DFT results

Compound, Space group, Theory, Theoretical bandgap [eV]
trigonal PbCdSe2, P3m1, hybrid DFT (HSE06), 1.61